* Li2NbVS4 (P-6m2, hexagonal): PET-OMat-S (machine-learned potential) (remark: without LO-TO splitting) highest optical phonon frequency at Γ 411 1/cm
* C32H34N2O2S2 (P-1, triclinic), P = 4.5 GPa: r²SCAN+rVV10 (remark: doubtful) electron band mass 1.48 mₑ
* scheelite lutetium vanadate: r2SCAN directionally averaged hole effective mass (harmonic mean) 2.110 mₑ
* W2MoVTe8 (P3m1, trigonal): r²SCAN+rVV10 magnetization M 0.08 Bohr magnetons per atom
* NbW6Al (R-3m, rhombohedral): HSE06 calculated bandgap 0.00 eV
* La4Ni4Ge2AsP (Imm2, orthorhombic), uniaxial strain ∥ [010]: +0.8%: r2SCAN maximum distance from P to its first-shell neighbors 2.324 Å, ⟨ε⊥⟩ -0.203 %
* CrOCl (chromium(III) oxide chloride), two-dimensional (2D) nanosheet, +1% in-plane uniaxial strain perpendicular to the shortest lattice vector: PBEsol+U largest local magnetic moment (spin contribution) 3.057 μ_B, strain energy 1.046 meV per atom, uniaxial membrane stress (negative in compression) 1.751 N/m
* In4AlP4Sb (Imm2, orthorhombic), (001) biaxial strain, ε∥ = +3%, ε⊥ = 0: LAK calculated direct band gap 0.564 eV
* A15 triniobium aluminide (Pm-3n, cubic), P = 1.5 GPa: WC density of electronic states g(E) within roughly 0.2 eV on either side of the Fermi level 1.533 states/eV per atom
* Pb4Mg2Se5Te (P-3m1, trigonal), +1.2% biaxial strain parallel to (11-20): TPSS calculated bandgap 0.39 eV
* Sr2B2O5 (Immm): r²SCANh calculated bandgap 4.51 eV
* SrBi2O6 (P-31m, trigonal), uniaxial strain ∥ [11-20]: +3%: G0W0+BSE EB of the lowest-lying direct exciton 0.574 eV, lowest dipole-allowed exciton energy 2.489 eV